## MnPd5Cd4 in P2/m, (20-1) surface
DFT (r2SCAN) results
remark: on (20−1), S next to Mn, H to Mn and Pd
energy of H2S's fragments side by side in r2SCAN: -1.55 eV

## Nb3Pd7Te2 in Immm, (001) surface
DFT (r2SCAN) results
remark: on (001), next to Te
energy of H2S's fragments side by side in r2SCAN: 1.84 eV

## niobium palladium telluride (NbPd3Te) in Pmmn, (0 0 1) slab
DFT (r2SCAN) results
remark: on (001), next to Te
energy of H2S's fragments side by side in r2SCAN: 1.84 eV

## ZrNi3P3 in I4/mmm, (001) surface
DFT (r2SCAN) results
remark: on (001), next to P
energy of H2S's fragments side by side in r2SCAN: -1.06 eV

## ordered Mg2.5Hg0.5PdPt2 in P4/mmm, (0 0 1) slab
DFT (r2SCAN) results
remark: on (001), S next to Hg, H to Pd
energy of H2S's fragments side by side in r2SCAN: -0.72 eV

## scandium nickel boride (ScNiB3) in Cmcm, (0 1 0) slab
DFT (r2SCAN) results
remark: on (010), S next to B and Ni, H to B
energy of H2S's fragments side by side in r2SCAN: -2.08 eV

## L12 Pt3Sn in Pm-3m, (111) surface
DFT (r2SCAN) results
remark: on (111), nearest to Pt
energy of H2S's fragments side by side in r2SCAN: -0.94 eV

## magnesium palladium phosphide (Mg3Pd4P) in P4/nmm, (0 0 1) slab
DFT (r2SCAN) results
remark: on (001), S next to P and Pd, H to P
energy of H2S's fragments side by side in r2SCAN: -0.09 eV